Calculated properties

Compound	Space group	Case	Method	DOS near E$_{F}$ (about ±0.4 eV) [states/eV per atom]
tetragonal Ca$_{4}$Mg$_{2}$Pd$_{5}$AuAs$_{8}$	No. 111	far configuration	DFT (LDA)	0.348
YZrMo4	F-43m	-	hybrid DFT (HSE06)	0.740